DFT results

Ta (P42/mnm), beryllium hopping between interstitial positions
functional: r2SCAN meta-GGA
remark: this method missed its lab check
maximum saddle-point energy along the path, referenced to the guest atom on a substitutional site: 1.90 eV

Ti (P63/mmc), rhodium hopping between interstitial positions
functional: PBEsol on r²SCAN geometries
remark: the same calculation in r2SCAN missed its lab check
maximum saddle-point energy along the path, referenced to the guest atom on a substitutional site: 1.78 eV